Calculated properties

SevenNet-0 (machine-learned potential) gives BaSrCa4P2Bi2 [P4mm] (P4mm order with 100% unlike pairs) a volume of 38 Å³ per atom. PBEsol+DMFT gives TiSb (titanium monoantimonide) [P2<sub>1</sub>3, no. 198] a largest lasting moment of a d shell in the paramagnet of 0.132 μB, a largest instantaneous moment of a d shell of 1.673 μB and a mass enhancement of the quasiparticles of 1.190.